CrCo4 in I4/m | PBEsol (remark: doubtful) | lattice constant a 5.475 Å | lattice constant c 3.438 Å | density 9.273 g/cm³ | mean distance to the nearest neighbour 2.437 Å | shortest distance between two atoms 2.436 Å
pyrite-type palladium pernitride, fluorine at the nitrogen position, 1 in 32 | r2SCAN | lattice constant a 5.029 Å | mean distance from the doped site to its nearest neighbour 2.181 Å
WAl12 in Im-3, titanium at the aluminum position, 2.08% Ti | r2SCAN | lattice constant a 7.543 Å | mean distance from the doped site to its 11 nearest neighbours 2.814 Å | change in volume per atom 0.173 %
Ti3MoC4 in R-3m | r2SCAN | lattice constant a 3.057 Å | lattice constant c 30.12 Å
MgYSn2 in I4/mmm | r2SCAN | lattice constant a 4.559 Å | lattice constant c 9.440 Å | density 5.935 g/cm³ | mean distance to the nearest neighbour 3.224 Å | shortest distance between two atoms 3.224 Å
Ni6Cu5Al in Immm | r2SCAN | lattice constant a 3.581 Å | lattice constant b 6.884 Å | lattice constant c 10.70 Å
ordered MgSe0.5Te0.5 in P4/mmm, antimony at the selenium position, 12.5% Sb | r2SCAN | lattice constant a 4.075 Å | lattice constant c 5.753 Å | mean distance from the doped site to its 6 nearest neighbours 2.978 Å | change in volume per atom 1.466 %
Ga4TeS3 in Cm, P substituting for S (site 1 of 3), 1 in 12 | r²SCAN+D3(BJ) | lattice constant a 15.92 Å | lattice constant b 3.744 Å | lattice constant c 6.440 Å | mean distance from the doped site to its 3 nearest neighbours 2.336 Å | change in volume per atom -1.158 %
Ga19Sn2P15Sb6 in Cm, middle pair | r2SCAN | lattice constant a 6.894 Å | lattice constant b 12.04 Å | lattice constant c 23.42 Å | shortest distance between the two Sn atoms 3.713 Å
2H-SnS2 in P-3m1, Li substituting for Sn, 25% Li | r²SCAN+rVV10 | lattice constant a 3.801 Å | lattice constant c 5.143 Å | mean distance from the doped site to its 6 nearest neighbours 2.628 Å | change in volume per atom -9.411 %
RuIr3Si2 in Pmc21, Au substituting for Ir (next to 6 Ir, 2 Ru and 5 Si), 1 in 12 | r2SCAN | lattice constant a 3.971 Å | lattice constant b 7.633 Å | lattice constant c 5.334 Å | mean distance from the doped site to its 13 nearest neighbours 2.775 Å | change in volume per atom 1.115 %
RuCo5Al6 in C2/m, iridium at the cobalt position (site 1 of 3), 1 in 15 | r2SCAN | lattice constant a 4.048 Å | lattice constant b 12.14 Å | lattice constant c 5.749 Å | mean distance from the doped site to its 8 nearest neighbours 2.524 Å | change in volume per atom 1.187 %